Calculated properties

Compound & Symmetry & Functional & Longitudinal sound velocity v$_{l}$ (polycrystalline) [km s⁻¹] & Polycrystalline transverse sound velocity [km s⁻¹] & Debye temperature from elastic constants [K] \\
\hline
IrSn$_{2}$ & Fm$\bar{3}$m & PET-OMAD-S (machine-learned potential) & 3.847 & 1.761 & 213.4 \\
YHf2B6 & R-3m & DFT (PBEsol) & 7.655 & 4.983 & 746.3 \\